Simulation summary

compound & space group & system & method & remark & result & observed \\
\hline
InGaTe2 & P21/c & - & r2SCAN+rVV10 & - & formation enthalpy -0.4 eV atom⁻¹ & - \\
LuNiAs & Pnma & - & DFT (r2SCAN) & - & volume per atom 16 A^3/atom & - \\
MgAlGe & Pnma & (101) surface & DFT (r2SCAN) & - & specific surface energy 0.7 J m-2 & - \\
CsTa10Nb4W12S4 & P4/mmm & - & DFT (r2SCAN) & - & volume per atom 18 A^3/atom & - \\
trigonal PbGaF$_7$ & P3$_1$21 & - & DFT (r2SCAN) & - & formation enthalpy -2.4 eV atom⁻¹ & - \\
Mo2O3 & R-3c & - & r2SCANh & - & net magnetic moment μ 0.0 μB/atom & - \\
tetragonal ZrCoGaAl$_4$ & P4/mmm & - & DFT (r2SCAN) & - & bulk modulus 121 GPa & - \\
monoclinic LaAcGaN$_3$ & C2/c & - & r2SCAN+rVV10 & - & density 8.21 g/cc; formation energy with respect to competing phases -2 meV per atom; E$_{coh}$ per atom 5.53 eV atom⁻¹ & - \\
orthorhombic Sr$_2$BeMnO$_5$ & Imma & - & DFT (r2SCAN) & - & formation enthalpy -2.7 eV atom⁻¹ & - \\
tetragonal ordered Ba$_{0.5}$Sr$_{0.5}$TiO$_3$ & I4mm & - & DFT (r2SCAN) & - & theoretical energy band gap 2.3 eV & Ba0.5Sr0.5TiO3 (alloy, Pm-3m): optical gap 3.05 eV (film, spin-coated at 5500 rpm on Si, annealed at 850 C, Tauc plot from reflectance) \\
hexagonal Ho$_3$CuGeS$_7$ & P6$_3$ & - & hybrid DFT (HSE06) & 4f levels left out & theoretical E$_g$^dir 2.78 eV; theoretical band gap with SOC 2.77 eV & - \\
tetragonal Al$_2$PI$_2$Br & I$\bar{4}$2d & - & DFT (r2SCAN) & - & net magnetic moment μ 0.0 μB/atom & - \\